First-principles data

compound	space group	theory	cell volume per atom [Å³/atom]
Co-Fe compound Co4Fe	R-3m, #166	EAM (force field)	11.2